Compound & Symmetry & Case & Method & Remark & Result \\
\hline
VSn2S3Se3 & Cm, No. 8 & freestanding sheet, 2 ML & DFT (LDA) & - & density of states within about 0.2 eV of the Fermi level 0.350 states/eV per atom; largest spin moment on one atom 0.000 μB \\
TiMoSi4(110) surface & F222, No. 22 & 6.1 Å slab & PW91 & - & density of states within about 0.2 eV of the Fermi level 0.607 states/eV per atom \\
NiCu6 & - & (001)-cut slab, film thickness ~8 Å, {311}-oriented with respect to the parent cubic axes, Au in place of the outermost Cu & DFT-PBEsol & - & density of states within about 0.2 eV of the Fermi level 0.404 states/eV per atom \\
HfTiN & Cmmm & (100) surface, 3.5 Å film & revPBE & - & density of states within about 0.2 eV of the Fermi level 0.727 states/eV per atom \\
Cd2Al5(100) surface & I4/mmm, No. 139 & 4.4 Å slab & DFT-PBEsol & doubtful & density of states within about 0.2 eV of the Fermi level 0.477 states/eV per atom \\
MoNi & - & (110)-cut slab, film thickness ~11 Å, {100}-oriented with respect to the parent cubic axes, Pt in place of the outermost Ni & revPBE & - & density of states within about 0.2 eV of the Fermi level 1.047 states/eV per atom \\
hexagonal close-packed Ag(10-10) surface & - & 9.9 Å slab & WC & - & density of states within about 0.2 eV of the Fermi level 0.289 states/eV per atom \\
PtTe & R-3m, No. 166 & freestanding sheet, layer number N = 1 & PBE+D3(BJ) & - & density of states within about 0.2 eV of the Fermi level 0.588 states/eV per atom \\